Computed values

[r2SCAN] Li3US4 in I4/mmm: highest spin moment in any atom-centred sphere = 1.17 Bohr magnetons
[r2SCAN+rVV10] orthorhombic CsGdMgTe3 in Cmcm, orthorhombic: highest spin moment in any atom-centred sphere = 7.03 Bohr magnetons, stabilization energy of the best altermagnetic state over the best competing magnetic state = -1.0 meV per magnetic atom
[r2SCAN] quaternary Heusler MnFeCoGa in F-43m, cubic: highest spin moment in any atom-centred sphere = 3.17 Bohr magnetons
[r2SCAN+U] triclinic Cu2Co(AsO4)2 in P-1, triclinic: highest spin moment in any atom-centred sphere = 2.55 Bohr magnetons
[r2SCAN+rVV10] Ba2MnSe3 in Pnma: highest spin moment in any atom-centred sphere = 4.20 Bohr magnetons, stabilization energy of the best altermagnetic state over the best competing magnetic state = -35 meV per magnetic atom
[r2SCAN] LiSr3TcO6 in R-3c: highest spin moment in any atom-centred sphere = 1.07 Bohr magnetons, stabilization energy of the best altermagnetic state over the best competing magnetic state = -12 meV per magnetic atom
[r2SCAN] Pd2VO6 in P42/mnm: highest spin moment in any atom-centred sphere = 0.57 Bohr magnetons, stabilization energy of the best altermagnetic state over the best competing magnetic state = -21 meV per magnetic atom
[r2SCAN] hexagonal TiNiGa in P-62m, hexagonal: highest spin moment in any atom-centred sphere = 0.25 Bohr magnetons
[r2SCAN] triclinic Sc5P2 in P-1, triclinic: highest spin moment in any atom-centred sphere = 0.22 Bohr magnetons
[r2SCAN+U+rVV10] monoclinic CsMnInI4 in P2_1/m, monoclinic: highest spin moment in any atom-centred sphere = 4.48 Bohr magnetons
[r2SCAN] tetragonal CoRh4Ir4 in I4/mmm, tetragonal: highest spin moment in any atom-centred sphere = 1.96 Bohr magnetons
[r2SCAN] alpha-cupric pyrophosphate in C2/c, monoclinic: highest spin moment in any atom-centred sphere = 0.72 Bohr magnetons, stabilization energy of the best altermagnetic state over the best competing magnetic state = -12 meV per magnetic atom
[r2SCAN] tetragonal LaMnCoP2 in I-4m2, tetragonal: highest spin moment in any atom-centred sphere = 2.86 Bohr magnetons
[r2SCAN+rVV10] monoclinic NbVTe4 in P2/m, monoclinic: highest spin moment in any atom-centred sphere = 1.77 Bohr magnetons
[r2SCAN] hexagonal ScZrSi in P-62m, hexagonal: highest spin moment in any atom-centred sphere = 0.40 Bohr magnetons
[r2SCAN+U+rVV10] MnHfCl6 in R-3: highest spin moment in any atom-centred sphere = 4.49 Bohr magnetons